Calculated properties

* Ti₂CTeSe (space group Cmcm, No. 63): optB88-vdW alloy formation enthalpy from the I4/mmm parent compounds Ti₂CTe₂ and Ti₂CSe₂ 1.344 meV/atom